{"compound": "amorphous InGaZnO4 of low density (5.53 g/cm³)", "system": "O atom (bonded to 2 In and 1 Ga; 3.51 Å from the defect) at interstitial H (charge +1; as a hydroxyl; nearest metals Ga at 2.4 Å, In at 2.7 Å, Ga at 2.8 Å, Zn at 2.9 Å and Ga at 2.9 Å)", "method": "LAK on r2SCAN geometries", "remark": "such values missed their lab check; a learned potential made the glass", "quadrupole coupling C_Q of ¹⁷O [MHz]": 4.20}